Simulation summary

crystal	space group	case	functional	remark	orbital magnetoresistance with the field perpendicular to the current (three-axis average, field × mean free path = 100 T nm) [%]	orbital magnetoresistance with the field perpendicular to the current (three-axis average, field × mean free path = 1000 T nm) [%]	longitudinal orbital MR ratio [ρ(B) − ρ(0)]/ρ(0) at Bℓ = 100 T nm, three-axis mean [%]	longitudinal orbital MR ratio [ρ(B) − ρ(0)]/ρ(0) at Bℓ = 1000 T nm, three-axis mean [%]
hexagonal BaGe$_{3}$	P6$_{3}$/mmc	crystal structure from r2SCAN	PBEsol + Boltzmann transport with a constant mean free path	not checked against measurements	1.7	35	0.82	15
hexagonal Ni$_{6}$Si$_{2}$B	P$\bar{6}$2m	crystal structure from r2SCAN	PBEsol + Boltzmann transport with a constant mean free path	not checked against measurements	1.1	34	0.45	12
BaPb3-type Al$_{3}$Y	-	crystal structure from r2SCAN	PBEsol + Boltzmann transport with a constant mean free path	not checked against measurements	2.7	65	1.4	36
BaPb3	R-3m	r2SCAN structure	LAK + Boltzmann transport with a constant mean free path	not checked against measurements	7.1	130	3.8	46
orthorhombic Os$_{3}$ScB$_{4}$	Cmcm	structure optimized with r2SCAN, axes chosen so that b > c > a	PBEsol + Boltzmann transport with a constant mean free path	not checked against measurements	0.53	28	0.19	9.3
hexagonal InPtLa	P$\bar{6}$2m	crystal structure from r2SCAN	PBEsol + Boltzmann transport with a constant mean free path	not checked against measurements	2.7	71	1.4	25
orthorhombic WYC$_{2}$	Pnma	at the r2SCAN equilibrium geometry, lattice constants ordered b < a < c	HSE06 + Boltzmann transport with a constant mean free path	not checked against measurements	2.3	56	0.99	18
hexagonal Ni$_{12}$Zr$_{2}$P$_{7}$	P$\bar{6}$	crystal structure from r2SCAN	r²SCAN + spin-orbit coupling + Boltzmann transport with a constant mean free path	not checked against measurements	2.3	65	0.69	14
hexagonal InPtSc	P$\bar{6}$2m	crystal structure from r2SCAN	LAK + Boltzmann transport with a constant mean free path	not checked against measurements	1.2	25	0.52	8.9
Cs	P63/mmc	r2SCAN structure	HSE06 + Boltzmann transport with a constant mean free path	not checked against measurements	0.19	3.3	0.074	1.2
SrZnSi	P63/mmc	r2SCAN structure	PBEsol + Boltzmann transport with a constant mean free path	not checked against measurements	1.6	61	0.068	1.6
hexagonal AlAuLu	P$\bar{6}$2m	crystal structure from r2SCAN	LAK + Boltzmann transport with a constant mean free path	not checked against measurements	2.1	41	0.86	14
orthorhombic Al$_{2}$Ru$_{3}$B$_{2}$	Cmmm	structure optimized with r2SCAN, axes chosen so that b > a > c	r²SCAN + Boltzmann transport with a constant mean free path	not checked against measurements	0.86	34	0.26	7.4
Zr2Ag	I4/mmm	r2SCAN structure	PBEsol + Boltzmann transport with a constant mean free path	not checked against measurements	0.89	39	0.53	17
orthorhombic Ta$_{3}$S$_{2}$	Aem2	structure optimized with r2SCAN, axes chosen so that b > a > c	r²SCAN + Boltzmann transport with a constant mean free path	not checked against measurements; its Fermi surface is small, so slight doping could change this greatly	5.5	160	3.0	38
tetragonal Ga$_{5}$Ni	I4/mcm	crystal structure from r2SCAN	PBEsol + Boltzmann transport with a constant mean free path	not checked against measurements	4.1	100	2.1	30
Ca2N	R-3m	r2SCAN structure	PBEsol + Boltzmann transport with a constant mean free path	not checked against measurements; without dispersion, so weakly bound layers or chains may lie too far apart	0.16	13	0.10	7.9
hexagonal Pt$_{3}$Y$_{5}$	P6$_{3}$/mcm	crystal structure from r2SCAN	r²SCAN + spin-orbit coupling + Boltzmann transport with a constant mean free path	not checked against measurements	2.0	53	0.90	20
orthorhombic PdY	Cmcm	structure optimized with r2SCAN, axes chosen so that b > c > a	LAK + Boltzmann transport with a constant mean free path	not checked against measurements	0.61	23	0.30	12
orthorhombic FeTaP	Pnma	at the r2SCAN equilibrium geometry, lattice constants ordered b < a < c	PBEsol + Boltzmann transport with a constant mean free path	not checked against measurements	1.6	57	0.76	15
D019 WIr3	P63/mmc	r2SCAN structure	HSE06 + Boltzmann transport with a constant mean free path	not checked against measurements	0.93	27	0.27	6.3
cubic PdSbSe	P2$_{1}$3	crystal structure from r2SCAN	r²SCAN + spin-orbit coupling + Boltzmann transport with a constant mean free path	not checked against measurements	2.0	64	0.86	20
tetragonal Al$_{2}$Zn$_{2}$La	I4/mmm	crystal structure from r2SCAN	r²SCAN + Boltzmann transport with a constant mean free path	not checked against measurements	1.6	41	0.97	26
orthorhombic GaCu$_{2}$Ca$_{2}$	Immm	r2SCAN-relaxed structure, a < b < c	LAK + Boltzmann transport with a constant mean free path	not checked against measurements	1.7	51	0.83	18